Computed values

Formula & Symmetry & Theory & Result \\
\hline
La$_{6}$Se$_{5}$ & C2/m & r2SCAN+rVV10 & plasma frequency 2.64 eV; square root of the mean-square Fermi velocity 3.67 ×10⁵ m/s; figure of merit ρ$_{0λ}$ 27.4 ×10⁻¹⁶ Ω m²; plasma frequency along the direction where it is lowest 2.22 eV; ω$_{p}$,max 2.98 eV; ρλ along the most favorable axis 23.0 ×10⁻¹⁶ Ω m² \\
CaCo$_{2}$Ga$_{3}$ & Cmcm & DFT (r2SCAN) & plasma frequency 1.80 eV; square root of the mean-square Fermi velocity 1.91 ×10⁵ m/s; figure of merit ρ$_{0λ}$ 32.1 ×10⁻¹⁶ Ω m²; plasma frequency along the direction where it is lowest 1.41 eV; ω$_{p}$,max 2.37 eV; ρλ along the most favorable axis 20.6 ×10⁻¹⁶ Ω m² \\
NiCu$_{3}$Au$_{4}$ & Pmmm & DFT (r2SCAN) & plasma frequency 6.59 eV; square root of the mean-square Fermi velocity 7.86 ×10⁵ m/s; figure of merit ρ$_{0λ}$ 9.42 ×10⁻¹⁶ Ω m²; plasma frequency along the direction where it is lowest 6.49 eV; ω$_{p}$,max 6.72 eV; ρλ along the most favorable axis 9.09 ×10⁻¹⁶ Ω m² \\
Ca$_{2}$Ni$_{12}$As$_{7}$ & P$\bar{6}$ & DFT (r2SCAN) & plasma frequency 2.54 eV; square root of the mean-square Fermi velocity 2.14 ×10⁵ m/s; figure of merit ρ$_{0λ}$ 18.1 ×10⁻¹⁶ Ω m²; plasma frequency along the direction where it is lowest 1.84 eV; ω$_{p}$,max 3.54 eV; ρλ along the most favorable axis 10.2 ×10⁻¹⁶ Ω m² \\
CaMgPdGa$_{2}$ & Imm2 & DFT (r2SCAN) & plasma frequency 5.76 eV; square root of the mean-square Fermi velocity 6.79 ×10⁵ m/s; figure of merit ρ$_{0λ}$ 11.1 ×10⁻¹⁶ Ω m²; plasma frequency along the direction where it is lowest 5.35 eV; ω$_{p}$,max 6.25 eV; ρλ along the most favorable axis 10.3 ×10⁻¹⁶ Ω m² \\
Ti$_{5}$Ni$_{4}$Ir & P4/mmm & DFT (r2SCAN) & plasma frequency 3.79 eV; square root of the mean-square Fermi velocity 3.17 ×10⁵ m/s; figure of merit ρ$_{0λ}$ 11.4 ×10⁻¹⁶ Ω m²; plasma frequency along the direction where it is lowest 1.23 eV; ω$_{p}$,max 4.56 eV; ρλ along the most favorable axis 7.95 ×10⁻¹⁶ Ω m² \\
CrRu$_{3}$ & Pmm2 & DFT (r2SCAN) & plasma frequency 4.62 eV; square root of the mean-square Fermi velocity 3.48 ×10⁵ m/s; figure of merit ρ$_{0λ}$ 8.91 ×10⁻¹⁶ Ω m²; plasma frequency along the direction where it is lowest 3.62 eV; ω$_{p}$,max 5.15 eV; ρλ along the most favorable axis 7.46 ×10⁻¹⁶ Ω m² \\
Cs$_{3}$Au$_{3}$Tl & C2/m & DFT (r2SCAN) & plasma frequency 1.39 eV; square root of the mean-square Fermi velocity 3.12 ×10⁵ m/s; figure of merit ρ$_{0λ}$ 88.2 ×10⁻¹⁶ Ω m²; plasma frequency along the direction where it is lowest 0.98 eV; ω$_{p}$,max 1.76 eV; ρλ along the most favorable axis 57.9 ×10⁻¹⁶ Ω m² \\
Ti$_{2}$PdPt$_{5}$ & Pbam & DFT (r2SCAN) & plasma frequency 2.43 eV; square root of the mean-square Fermi velocity 4.25 ×10⁵ m/s; figure of merit ρ$_{0λ}$ 43.5 ×10⁻¹⁶ Ω m²; plasma frequency along the direction where it is lowest 2.41 eV; ω$_{p}$,max 2.44 eV; ρλ along the most favorable axis 42.7 ×10⁻¹⁶ Ω m² \\
La$_{5}$Sb$_{2}$Te$_{2}$ & Cmce & r2SCAN+rVV10 & plasma frequency 1.50 eV; square root of the mean-square Fermi velocity 2.07 ×10⁵ m/s; figure of merit ρ$_{0λ}$ 49.7 ×10⁻¹⁶ Ω m²; plasma frequency along the direction where it is lowest 1.46 eV; ω$_{p}$,max 1.54 eV; ρλ along the most favorable axis 45.4 ×10⁻¹⁶ Ω m² \\
LaRuIr$_{2}$Ga$_{4}$ & R$\bar{3}$m & DFT (r2SCAN) & plasma frequency 3.78 eV; square root of the mean-square Fermi velocity 5.11 ×10⁵ m/s; figure of merit ρ$_{0λ}$ 18.3 ×10⁻¹⁶ Ω m²; plasma frequency along the direction where it is lowest 2.37 eV; ω$_{p}$,max 4.32 eV; ρλ along the most favorable axis 14.3 ×10⁻¹⁶ Ω m² \\
TiPdCu & Pnma & DFT (r2SCAN) & plasma frequency 3.41 eV; square root of the mean-square Fermi velocity 3.80 ×10⁵ m/s; figure of merit ρ$_{0λ}$ 17.6 ×10⁻¹⁶ Ω m²; plasma frequency along the direction where it is lowest 3.03 eV; ω$_{p}$,max 3.97 eV; ρλ along the most favorable axis 13.8 ×10⁻¹⁶ Ω m² \\
Au$_{6}$Zn$_{5}$Sn & P2/m & DFT (r2SCAN) & plasma frequency 7.08 eV; square root of the mean-square Fermi velocity 11.1 ×10⁵ m/s; figure of merit ρ$_{0λ}$ 11.5 ×10⁻¹⁶ Ω m²; plasma frequency along the direction where it is lowest 6.80 eV; ω$_{p}$,max 7.48 eV; ρλ along the most favorable axis 10.4 ×10⁻¹⁶ Ω m² \\
NiSiAsP2 & Cm & DFT (r2SCAN) & plasma frequency 4.24 eV; square root of the mean-square Fermi velocity 6.05 ×10⁵ m/s; figure of merit ρ$_{0λ}$ 17.7 ×10⁻¹⁶ Ω m²; plasma frequency along the direction where it is lowest 3.84 eV; ω$_{p}$,max 4.88 eV; ρλ along the most favorable axis 13.5 ×10⁻¹⁶ Ω m² \\
NiPdGa & P4/nmm & DFT (r2SCAN) & plasma frequency 5.22 eV; square root of the mean-square Fermi velocity 5.28 ×10⁵ m/s; figure of merit ρ$_{0λ}$ 10.0 ×10⁻¹⁶ Ω m²; plasma frequency along the direction where it is lowest 4.97 eV; ω$_{p}$,max 5.35 eV; ρλ along the most favorable axis 9.69 ×10⁻¹⁶ Ω m² \\
Ti$_{6}$Ru$_{5}$Ir & Immm & DFT (r2SCAN) & plasma frequency 4.08 eV; square root of the mean-square Fermi velocity 6.16 ×10⁵ m/s; figure of merit ρ$_{0λ}$ 18.8 ×10⁻¹⁶ Ω m²; plasma frequency along the direction where it is lowest 3.85 eV; ω$_{p}$,max 4.22 eV; ρλ along the most favorable axis 17.2 ×10⁻¹⁶ Ω m² \\
Pd$_{2}$PtAl & I4/mcm & DFT (r2SCAN) & plasma frequency 4.86 eV; square root of the mean-square Fermi velocity 4.79 ×10⁵ m/s; figure of merit ρ$_{0λ}$ 10.9 ×10⁻¹⁶ Ω m²; plasma frequency along the direction where it is lowest 4.80 eV; ω$_{p}$,max 4.89 eV; ρλ along the most favorable axis 10.8 ×10⁻¹⁶ Ω m² \\
MnOAt2 & C2/m & r2SCAN+U+rVV10 & plasma frequency 4.21 eV; square root of the mean-square Fermi velocity 11.6 ×10⁵ m/s; figure of merit ρ$_{0λ}$ 33.1 ×10⁻¹⁶ Ω m²; plasma frequency along the direction where it is lowest 0.22 eV; ω$_{p}$,max 7.28 eV; ρλ along the most favorable axis 11.1 ×10⁻¹⁶ Ω m² \\
LaY$_{2}$Al & Amm2 & DFT (r2SCAN) & plasma frequency 2.71 eV; square root of the mean-square Fermi velocity 2.76 ×10⁵ m/s; figure of merit ρ$_{0λ}$ 19.9 ×10⁻¹⁶ Ω m²; plasma frequency along the direction where it is lowest 2.38 eV; ω$_{p}$,max 2.98 eV; ρλ along the most favorable axis 18.0 ×10⁻¹⁶ Ω m² \\
Ta$_{2}$AuC & R$\bar{3}$m & DFT (r2SCAN) & plasma frequency 5.63 eV; square root of the mean-square Fermi velocity 6.19 ×10⁵ m/s; figure of merit ρ$_{0λ}$ 10.1 ×10⁻¹⁶ Ω m²; plasma frequency along the direction where it is lowest 4.36 eV; ω$_{p}$,max 6.16 eV; ρλ along the most favorable axis 8.31 ×10⁻¹⁶ Ω m² \\
Cs$_{2}$BiTe$_{3}$ & Cmcm & r2SCAN+rVV10 & plasma frequency 2.55 eV; square root of the mean-square Fermi velocity 9.90 ×10⁵ m/s; figure of merit ρ$_{0λ}$ 78.1 ×10⁻¹⁶ Ω m²; plasma frequency along the direction where it is lowest 0.12 eV; ω$_{p}$,max 4.40 eV; ρλ along the most favorable axis 26.2 ×10⁻¹⁶ Ω m² \\
LuNbB4 & P6/mmm & DFT (r2SCAN) & plasma frequency 4.53 eV; square root of the mean-square Fermi velocity 7.22 ×10⁵ m/s; figure of merit ρ$_{0λ}$ 18.4 ×10⁻¹⁶ Ω m²; plasma frequency along the direction where it is lowest 3.55 eV; ω$_{p}$,max 4.95 eV; ρλ along the most favorable axis 15.2 ×10⁻¹⁶ Ω m² \\
CaRhAs & I4/mmm & DFT (r2SCAN) & plasma frequency 3.33 eV; square root of the mean-square Fermi velocity 3.91 ×10⁵ m/s; figure of merit ρ$_{0λ}$ 18.4 ×10⁻¹⁶ Ω m²; plasma frequency along the direction where it is lowest 1.79 eV; ω$_{p}$,max 3.87 eV; ρλ along the most favorable axis 13.8 ×10⁻¹⁶ Ω m² \\
Y$_{2}$Ir$_{7}$B$_{3}$ & P6/mmm & DFT (r2SCAN) & plasma frequency 2.87 eV; square root of the mean-square Fermi velocity 3.12 ×10⁵ m/s; figure of merit ρ$_{0λ}$ 19.9 ×10⁻¹⁶ Ω m²; plasma frequency along the direction where it is lowest 2.83 eV; ω$_{p}$,max 2.93 eV; ρλ along the most favorable axis 17.9 ×10⁻¹⁶ Ω m² \\
CaSnSb & Cmcm & r2SCAN+rVV10 & plasma frequency 5.71 eV; square root of the mean-square Fermi velocity 8.92 ×10⁵ m/s; figure of merit ρ$_{0λ}$ 14.6 ×10⁻¹⁶ Ω m²; plasma frequency along the direction where it is lowest 5.13 eV; ω$_{p}$,max 6.69 eV; ρλ along the most favorable axis 11.3 ×10⁻¹⁶ Ω m² \\
Zr$_{9}$Mo$_{4}$Si & P6$_{3}$/mmc & DFT (r2SCAN) & plasma frequency 1.82 eV; square root of the mean-square Fermi velocity 1.84 ×10⁵ m/s; figure of merit ρ$_{0λ}$ 30.5 ×10⁻¹⁶ Ω m²; plasma frequency along the direction where it is lowest 1.41 eV; ω$_{p}$,max 2.43 eV; ρλ along the most favorable axis 18.6 ×10⁻¹⁶ Ω m² \\
Ba$_{2}$Au$_{2}$In$_{3}$ & C2/m & DFT (r2SCAN) & plasma frequency 3.77 eV; square root of the mean-square Fermi velocity 5.19 ×10⁵ m/s; figure of merit ρ$_{0λ}$ 19.8 ×10⁻¹⁶ Ω m²; plasma frequency along the direction where it is lowest 2.98 eV; ω$_{p}$,max 4.24 eV; ρλ along the most favorable axis 17.1 ×10⁻¹⁶ Ω m² \\
NbNiCuZn & F$\bar{4}$3m & DFT (r2SCAN) & plasma frequency 2.81 eV; square root of the mean-square Fermi velocity 3.38 ×10⁵ m/s; figure of merit ρ$_{0λ}$ 21.9 ×10⁻¹⁶ Ω m² \\
ScZrCu$_{4}$Ga$_{2}$ & P$\bar{6}$m2 & DFT (r2SCAN) & plasma frequency 4.06 eV; square root of the mean-square Fermi velocity 5.25 ×10⁵ m/s; figure of merit ρ$_{0λ}$ 16.5 ×10⁻¹⁶ Ω m²; plasma frequency along the direction where it is lowest 3.05 eV; ω$_{p}$,max 4.47 eV; ρλ along the most favorable axis 14.1 ×10⁻¹⁶ Ω m² \\
SrMg$_{2}$Ga & Cmcm & DFT (r2SCAN) & plasma frequency 3.58 eV; square root of the mean-square Fermi velocity 5.13 ×10⁵ m/s; figure of merit ρ$_{0λ}$ 21.2 ×10⁻¹⁶ Ω m²; plasma frequency along the direction where it is lowest 3.13 eV; ω$_{p}$,max 3.93 eV; ρλ along the most favorable axis 19.0 ×10⁻¹⁶ Ω m² \\
Ti5TaRh6 & Immm & DFT (r2SCAN) & plasma frequency 3.33 eV; square root of the mean-square Fermi velocity 3.51 ×10⁵ m/s; figure of merit ρ$_{0λ}$ 19.0 ×10⁻¹⁶ Ω m²; plasma frequency along the direction where it is lowest 3.06 eV; ω$_{p}$,max 3.47 eV; ρλ along the most favorable axis 14.5 ×10⁻¹⁶ Ω m² \\
ScZrAl4 & F-43m & DFT (r2SCAN) & plasma frequency 2.77 eV; square root of the mean-square Fermi velocity 3.97 ×10⁵ m/s; figure of merit ρ$_{0λ}$ 25.6 ×10⁻¹⁶ Ω m² \\